Calculated properties

Crystal & Symmetry & Case & Functional & Remark & Result \\
\hline
hexagonal molybdenum monocarbide & P-6m2, #187 & tantalum diffusion by exchange with a vacancy, substitutional on the Mo site, paired with a Mo vacancy, chemical potentials limited by the elemental phases or spontaneous vacancy formation, competing compounds neglected & optB86b-vdW on r2SCAN geometries & the same calculation in r2SCAN missed its lab check; diffusion in real samples may be far faster & activation energy of diffusion with equilibrium vacancies, Mo-rich 8.99 eV; activation energy of diffusion with equilibrium vacancies, C-rich 8.54 eV \\
PtAl2 & Fm-3m & Bi migration by the vacancy mechanism, on Al's site, paired with a vacancy of Al, rich limits set by the pure elements or spontaneous vacancies, ignoring other compounds & RPBE on r2SCAN geometries & the same calculation in r2SCAN missed its lab check; diffusion in real samples may be far faster & activation energy of diffusion with equilibrium vacancies, Pt-rich 1.24 eV; activation energy of diffusion with equilibrium vacancies, Al-rich 2.56 eV \\